First-principles data

r²SCAN+rVV10 predicts that MoCl5 adsorbed on a full inhibitor layer of butylamine (bound by BuNH2 → C4H10N* + ½ H2; 5.9 per nm²) on Mo (110), bare (cell footprint 1.54 nm²) (remark: it binds more strongly between the inhibitors; the adsorbed precursor is ionized, so this holds only at about one per cell) has a shortest distance from the molecule's Mo to an inhibitor's H of 2.78 Å, a height of the precursor's Mo above the undisturbed layer's top heavy atom of 2.7 Å and a net Bader charge of the adsorbed molecule of -0.69 e. r²SCAN+rVV10 predicts that MoO2Cl2 adsorbed on a full inhibitor layer of trimethoxy(propyl)silane (bound by Si(nPr)(OMe)3 + H* → SiC5H13O2* + CH4O; 2.5 per nm²) on amorphous HfO$_{2}$ with 6.7×10¹⁴ OH/cm² (cell footprint 1.19 nm²) (remark: one patch of a glass that a learned potential made) has a shortest distance from the molecule's Mo to an inhibitor's H of 2.92 Å, a height of the precursor's Mo above the undisturbed layer's top heavy atom of 0.9 Å and a net Bader charge of the adsorbed molecule of -0.02 e. r²SCAN+rVV10 gives MoO2Cl2 adsorbed on a full inhibitor layer of butyltrihydroxysilane (bound by Si(nBu)(OH)3 → SiC4H11O3* + ½ H2; 5.6 per nm²) on clean (100)-oriented TiN surface (cell footprint 1.78 nm²) a shortest distance from the molecule's Mo to an inhibitor's H of 2.96 Å, a height of the precursor's Mo above the undisturbed layer's top heavy atom of 3.0 Å and a net Bader charge of the adsorbed molecule of -0.22 e. r²SCAN+rVV10 predicts that MoOCl4 adsorbed on a full inhibitor layer of butylphosphonic acid (bound by BuPO3H2 → PC4H10O3* + ½ H2; 5.4 per nm²), less one molecule per cell, on W (110), bare (cell footprint 1.48 nm²) (remark: the adsorbed precursor is ionized, so this holds only at about one per cell; the reference layer relaxed to a lower form) has a shortest distance from the molecule's Mo to an inhibitor's H of 3.00 Å, a height of the precursor's Mo above the undisturbed layer's top heavy atom of 0.1 Å and a net Bader charge of the adsorbed molecule of -0.91 e.